First-principles data

At the DFT-LDA level, a free-standing 2D crystal of vanadium(III) oxybromide [Pmmn, orthorhombic] (thickness 1 layer) (remark: doubtful: it includes the strain energy of another functional's geometry) shows a ΔEf of -1.89 eV/atom.

At the GGA-PBE level, the neutral V_W defect (next to 6 Te) in Mo2W2Se3Te5 [P3m1, trigonal] (36-atom supercell, elemental reference states) (remark: doubtful: it includes the strain energy of another functional's geometry) shows a defect formation enthalpy ΔHf of 2.56 eV.

At the rev-vdW-DF2 level, Ta2HfC3(001) surface [I4/mmm, tetragonal] (film thickness 6.7 Å) shows a computed VBM–CBM gap of 0.00 eV.

At the rev-vdW-DF2 level, the neutral Ge_Se defect (site 4 of 4) in a sheet of GeSb2Se4 (28-atom supercell) shows a thickness d from the bottommost to the topmost atom of 10.71 Å, an average outward relaxation of the first-neighbor shell around the defect of -0.155 Å and a maximum host-atom displacement of 0.175 Å.

According to GW (G0W0 from PBE), NbTaNa2O6 [P4/m, tetragonal] has a computed VBM–CBM gap of 3.07 eV.

At the GGA-PBE level, indium(101) surface [I4/mmm, tetragonal] (film thickness 13.8 Å) shows a ⟨dNN⟩ of 3.343 Å and a slab thickness d between the centres of the outermost atoms of 11.03 Å.

According to PBEsol+D3(BJ), the Ge_Sn defect (site 1 of 2) in Sn2CuAg5 [Pmm2, orthorhombic] (25% Ge substitution) (remark: doubtful) has a DOS near EF (about ±0.4 eV) of 0.250 states/eV per atom.

According to WC, In2NAs [P3m1, trigonal] has a DOS near EF (about ±0.4 eV) of 0.152 states/eV per atom.